{"formula": "germanium (100) surface in the 2×1 reconstruction with one hydrogen atom at each end of every dimer", "case": "etch step (*Ge)2(*GeH)Ge(OH) + H2O(g) + NH3(g) → (*Ge)(*GeH)Ge(OH)2 + *GeH + NH3(g) (H2O breaking the Ge-Ge back bond, with NH3 as the proton's relay), 1.28 nm² slab model", "xc": "HSE06-D3(BJ)//r2SCAN+rVV10", "remark": "its k-points omit Γ, so the gap may be too wide", "calculated energy gap E_g of the thin slab with its surface states prior to the reaction [eV]": 1.75, "vacuum-aligned HOMO level of the starting slab [eV]": -5.12, "lowest unoccupied level of the slab relative to the vacuum level before reaction [eV]": -3.37, "calculated thin-slab energy gap at the reaction saddle point, taking surface states into account [eV]": 1.67, "calculated HOMO–LUMO gap of the thin slab after the step (including surface states, any gaseous product removed) [eV]": 1.77, "E_HOMO − E_vac of the slab (after the step, any gaseous product desorbed) [eV]": -5.29}
{"formula": "β-Si3N4(0001) with 6.0 NH2 and 6.0 NH per nm²", "case": "reaction N-H* + ZrCp(NMe2)3 → N-Zr(NMe2)3* + CpH (first ligand exchange), 1.50 nm² cell", "xc": "r2SCAN+rVV10", "calculated initial band gap E_g of the thin slab with its surface states [eV]": 3.70, "calculated HOMO–LUMO gap of the thin slab after reaction (including surface states, any gaseous by-product removed) [eV]": 3.61}
{"formula": "silicon (100) surface in the 2×1 reconstruction with one hydrogen atom at each end of every dimer", "case": "etch step (*Si)2(*SiH)Si• + HF(g) → (*Si)2(*SiH)SiF + H(g) (the dangling bond taking F from HF), 1.18 nm² slab model", "xc": "HSE06-D3(BJ)//r2SCAN+rVV10", "remark": "its k-points omit Γ, so the gap may be too wide", "calculated energy gap E_g of the thin slab with its surface states prior to the reaction [eV]": 1.47, "vacuum-aligned HOMO level of the starting slab [eV]": -5.30, "lowest unoccupied level of the slab relative to the vacuum level before reaction [eV]": -3.83, "calculated HOMO–LUMO gap of the thin slab after the step (including surface states, any gaseous product removed) [eV]": 2.09, "E_HOMO − E_vac of the slab (after the step, any gaseous product desorbed) [eV]": -5.70, "vacuum-referenced energy of the slab's lowest unoccupied state after reaction and desorption of any volatile product [eV]": -3.61}
{"formula": "α-cristobalite SiO2(101) with a single-silanol density of 4.9 nm⁻²", "case": "reaction O-Si(OEt)3* + H2O2 → O-Si(OEt)2(OOH)* + EtOH (co-reactant's ligand exchange; following O-H* + Si(OEt)4 → O-Si(OEt)3* + EtOH; the grafted Si is bonded to one O of the surface), lateral cell size 1.63 nm²", "xc": "r2SCAN+rVV10", "calculated initial band gap E_g of the thin slab with its surface states [eV]": 6.05, "calculated HOMO–LUMO gap of the thin slab after reaction (including surface states, any gaseous by-product removed) [eV]": 5.46}